Computed values

MgYAu2Zn2 [P-3m1] was studied in r²SCAN, where its a-axis length equals 4.460 angstrom, its unit cell dimension c equals 6.592 angstrom, its D_calc equals 9.330 g/cm³, its mean nearest-neighbor separation equals 2.728 angstrom and its average distance d_avg from Y to the 14 nearest atoms equals 3.191 angstrom.